formula & space group & system & functional & remark & result \\
\hline
Au$_2$SnSTe$_2$ & P3m1, No. 156 & - & HSE06 & - & density of states within about 0.2 eV of the Fermi level 0.438 states/eV per atom \\
InGa$_2$Ge & Pmmm, No. 47 & - & PBEsol & - & Drude plasma energy (mean over directions) 9.142 eV; resistivity times mean free path, ρλ (mean over directions) 7.680 10⁻¹⁶ Ω m² \\
Rb$_2$PbZnF$_6$ & Fm$\bar{3}$m, No. 225 & - & PBEsol & - & static dielectric constant 17.9 \\
GeO$_2$ & Ima2, No. 46 & +2% [100] uniaxial strain, lateral dimensions fixed & r2SCAN & doubtful: two programs disagree under PBEsol & mean distance to the nearest neighbour 1.741 Å; shortest distance from Ge to its first shell of neighbours 1.733 Å; longest distance from Ge to its first shell of neighbours 1.755 Å \\
RbNaAuAs & Ama2, No. 40 & - & PBEsol & - & hole mass (harmonic mean over directions) 0.692 m_e \\
SrCa$_4$CdTe$_6$ & C2/m, No. 12 & - & r2SCAN & - & volume 32.7 Å³ per atom \\
TeSe$_2$ & C2, No. 5 & - & optPBE-vdW & doubtful: it relaxed to a cell whose proportions differ from the given one's by over 8%; without LO-TO splitting & highest zone-center phonon 173 cm⁻¹ \\
Ag$_3$B & P6$_3$22, No. 182 & - & LDA (VWN) & - & density of states within about 0.2 eV of the Fermi level 0.152 states/eV per atom \\
NbNiCuAl & F$\bar{4}$3m, No. 216 & - & LDA & - & elastic constant C44 91.78 GPa; Poisson's ratio (Hill average) 0.368; longitudinal speed of sound in a polycrystal 5.950 km/s; transverse speed of sound in a polycrystal 2.720 km/s; elastic Debye temperature 388.3 K \\
BaTcN$_3$ & Cmcm, No. 63 & - & LDA & doubtful: it includes the strain energy of another functional's geometry & formation energy -0.75 eV per atom \\
Rb$_2$CdGeS$_4$ & I$\bar{4}$, No. 82 & - & DD-RSH-CAM & - & calculated band gap 4.18 eV \\
SrCaSb$_2$O$_4$Cl$_2$ & Amm2, No. 38 & - & GW (G0W0 from r2SCAN) & - & calculated band gap 4.90 eV \\